DFT results

With HSE06 on r²SCAN geometries, we obtain for an O atom (neighbours Zn at 1.93 Å (which has 4 O), In at 2.13 Å (5 O), In at 2.13 Å (5 O), Zn at 2.40 Å (6 O); 2.49 Å from the defect) at an O vacancy holding two H (charge +1; as two H on metals; the missing O was bonded to 1 Ga and 3 Zn; nearest metals Zn at 1.8 Å, Zn at 1.9 Å, Zn at 2.6 Å, Ga at 3.1 Å and In at 3.4 Å) in amorphous InGaZnO<sub>4</sub> (remark: a learned potential made the glass; the structure isn't a minimum in HSE06; this form is never the stable one in HSE06) a s contribution to the local spin moment in the PAW sphere of 0.003 electrons and a p-orbital spin population in the atom's PAW sphere of 0.097 electrons.